Computed values

1. ordered Rb1.5Na0.5AgBi (space group Pm): DFT-PBEsol unit cell dimension a 6.579 Å, cell parameter along the b axis 6.253 Å, c-axis length 7.140 Å, density ρ 5.319 g/cm3, avg. NN distance rNN 3.188 Å, interaxial angle β in the conventional cell 103.9 degrees
2. MgPb4Zn2Te7 (space group Imm2): DFT-r2SCAN hole effective mass (harmonic mean over directions) 0.595 mₑ
3. Cu3NiPt2 (space group Pmmm): DFT (LDA) net spin moment 0.14 μB per atom
4. FeC6Ge2N6 (space group P-3), at 1 GPa: r²SCAN+rVV10 (remark: doubtful: the cells may differ in a second way, such as a distortion that only some of them made, so their differences needn't come from the stated change) unit cell dimension a 7.040 Å, c-axis length 4.989 Å, density ρ 2.770 g/cm3, volumetric strain -8.524 %
5. Ge7S5SeTe (space group R3m): MACE-MPA-0 (machine-learned potential) enthalpy of formation -0.18 eV per atom
6. Cl5NbSTl2 (space group I4mm): DFT-HSE06 electron band mass 1.59 mₑ
7. ordered In0.6Al0.4P0.6Sb0.4 (space group Imm2): mBEEF onset of the high-absorption region (α ≥ 10/μm) 2.319 eV, reflectance at 589 nm 33.15 %, refractive index at 589 nm 3.685, extinction coefficient at 589 nm 0.317, refractive index at 193 nm 1.222, extinction coefficient at 193 nm 2.316
8. Fe2Nb (space group Fd-3m), spins alternating (001) planes: DFT-PBEsol volume 12.3 Å³/atom